Computed values

r2SCAN run on CuPt₂Nb (space group Pmmm, No. 47), in the WPt₂Cu lattice (remark: without LO-TO splitting) finished: highest-frequency Γ mode without LO–TO splitting = 239 cm^-1
r²SCAN+D3(BJ) run on ScSeCl (space group Pmmn, No. 59) (remark: without LO-TO splitting) finished: highest-frequency Γ mode without LO–TO splitting = 325 cm^-1
WC run on YCa₃ (space group Pm3̄m, No. 221) (remark: without LO-TO splitting) finished: highest-frequency Γ mode without LO–TO splitting = 185 cm^-1
r2SCAN run on Mg₄BeSSe₄ (space group R3m, No. 160) (remark: without LO-TO splitting) finished: highest-frequency Γ mode without LO–TO splitting = 528 cm^-1
PBEsol run on MgBaS₂O₈ (space group R3̄, No. 148), +2.4% equibiaxial strain in (101̄0) (remark: without LO-TO splitting) finished: highest-frequency Γ mode without LO–TO splitting = 1133 cm^-1
PBEsol run on ordered GaP₀.₂₅Sb₀.₇₅ (space group P3m1, No. 156), in the In₄PSb₃ lattice (remark: without LO-TO splitting) finished: highest-frequency Γ mode without LO–TO splitting = 267 cm^-1
r2SCAN run on Mg₂SiSeS₃ (space group P1, No. 1) (remark: without LO-TO splitting) finished: highest-frequency Γ mode without LO–TO splitting = 519 cm^-1
optB88-vdW run on Zr₃SeS₅ (space group R3, No. 146) (remark: without LO-TO splitting) finished: highest-frequency Γ mode without LO–TO splitting = 317 cm^-1
HSE06 run on Co₂RuScC (space group P4/mmm, No. 123), -2% equibiaxial strain in (001) (remark: doubtful; without LO-TO splitting) finished: highest-frequency Γ mode without LO–TO splitting = 660 cm^-1
r2SCAN run on chromium monoxide (space group P4₂/mmc, No. 131) (remark: not the ground state; without LO-TO splitting) finished: highest-frequency Γ mode without LO–TO splitting = 668 cm^-1
r2SCAN run on SnK₂H₆ (space group Fm3̄m, No. 225) (remark: without LO-TO splitting) finished: highest-frequency Γ mode without LO–TO splitting = 1592 cm^-1
PBEsol run on B2 YZn (space group Pm3̄m, No. 221) (remark: without LO-TO splitting) finished: highest-frequency Γ mode without LO–TO splitting = 145 cm^-1
PET-OMat-S (machine-learned potential) run on ordered Mg₂.₅Cd₀.₅Zn₂Sn (space group I4/mmm, No. 139), +0.8% equibiaxial strain in (001) (remark: without LO-TO splitting) finished: highest-frequency Γ mode without LO–TO splitting = 228 cm^-1
SevenNet-0 (machine-learned potential) run on BiZnTe (space group Pmn2₁, No. 31), in the NiBiTe lattice (remark: without LO-TO splitting) finished: highest-frequency Γ mode without LO–TO splitting = 203 cm^-1
MACE-MPA-0 (machine-learned potential) run on MnIrO3 (space group R-3) (remark: not the ground state; without LO-TO splitting) finished: highest-frequency Γ mode without LO–TO splitting = 542 cm^-1
SevenNet-0 (machine-learned potential) run on Si₄C₃Ge (space group Pmm2, No. 25), external pressure of 6 GPa (remark: without LO-TO splitting) finished: highest-frequency Γ mode without LO–TO splitting = 743 cm^-1
PBEsol run on AlB₃PAs₃ (space group Pm, No. 6) (remark: without LO-TO splitting) finished: highest-frequency Γ mode without LO–TO splitting = 674 cm^-1
PET-OMAD-S (machine-learned potential) run on KCu4S3 (space group P4/mmm) (remark: without LO-TO splitting) finished: highest-frequency Γ mode without LO–TO splitting = 288 cm^-1
PBEsol run on GeHfO4 (space group C2221) (remark: without LO-TO splitting) finished: highest-frequency Γ mode without LO–TO splitting = 1010 cm^-1
HSE06 run on Al₃TaNi₂ (space group Cmmm, No. 65) (remark: without LO-TO splitting) finished: highest-frequency Γ mode without LO–TO splitting = 405 cm^-1
PET-MAD-S 1.6 (machine-learned potential) run on lithium aluminum telluride (space group I4/mcm, No. 140) (remark: without LO-TO splitting) finished: highest-frequency Γ mode without LO–TO splitting = 353 cm^-1
r2SCAN run on SnScTe (space group P4/nmm, No. 129) (remark: without LO-TO splitting) finished: highest-frequency Γ mode without LO–TO splitting = 186 cm^-1
MACE-MPA-0 (machine-learned potential) run on ZnRhTi (space group P3̄m1, No. 164) (remark: without LO-TO splitting) finished: highest-frequency Γ mode without LO–TO splitting = 227 cm^-1
PET-OMat-S (machine-learned potential) run on Al₃Ru₄W (space group P4/mmm, No. 123) (remark: without LO-TO splitting) finished: highest-frequency Γ mode without LO–TO splitting = 361 cm^-1